Calculated properties

At the r²SCAN level, SnNa3Cl7 (Cm) shows a high-frequency dielectric constant of 2.46.

At the r2SCANh level, Pb4La4Ti7O24 (I4/mmm) shows a high-frequency dielectric constant of 5.31, a minimum optical phonon frequency at q = 0 of 24 cm⁻¹ and a maximum zone-center phonon frequency with LO-TO splitting of 907 cm⁻¹.

According to B3LYP, Al3Li5B2Te10 (I-4) has a high-frequency dielectric constant of 5.85, a minimum optical phonon frequency at q = 0 of 46 cm⁻¹ and a maximum zone-center phonon frequency with LO-TO splitting of 498 cm⁻¹.

At the HSEsol level, TiZnAgCsS4 (P2) shows a high-frequency dielectric constant of 3.78, a minimum optical phonon frequency at q = 0 of 42 cm⁻¹ and a maximum zone-center phonon frequency with LO-TO splitting of 470 cm⁻¹.

At the r²SCAN level, NbYO4 (P2/c) shows a high-frequency dielectric constant of 4.55, a minimum optical phonon frequency at q = 0 of 138 cm⁻¹, a maximum zone-center phonon frequency with LO-TO splitting of 842 cm⁻¹, a lowest IR-active phonon frequency of 182 cm⁻¹ and a birefringence Δn at zero frequency of 0.89.

According to PBE0, LuSc3O6 (Ia-3) has a high-frequency dielectric constant of 3.86, a minimum optical phonon frequency at q = 0 of 86 cm⁻¹ and a maximum zone-center phonon frequency with LO-TO splitting of 709 cm⁻¹.

According to r²SCAN, Nb2Ca2O7 (P21) has a high-frequency dielectric constant of 4.47, a minimum optical phonon frequency at q = 0 of 60 cm⁻¹, a maximum zone-center phonon frequency with LO-TO splitting of 889 cm⁻¹ and a mean polar phonon frequency of 127 cm⁻¹.

At the r2SCANh level, Ti3Mg2O8 (C2/m) shows a high-frequency dielectric constant of 4.33, a minimum optical phonon frequency at q = 0 of 107 cm⁻¹ and a maximum zone-center phonon frequency with LO-TO splitting of 792 cm⁻¹.

According to HSE06, on the structure from r2SCAN+U, GaFeF5 (C2/m) has a high-frequency dielectric constant of 2.19.

According to HSE06, on the structure from r2SCAN+U, TaFeO4 (I41md) has a high-frequency dielectric constant of 5.23.

According to r2SCANh, Zn4HgSi5As10 (I-4) has a high-frequency dielectric constant of 10.81, a minimum optical phonon frequency at q = 0 of 45 cm⁻¹ and a maximum zone-center phonon frequency with LO-TO splitting of 415 cm⁻¹.

According to HSE06, on the structure from r2SCAN+U, Ti2Cu3Na6GeO12 (P-1) has a high-frequency dielectric constant of 3.87.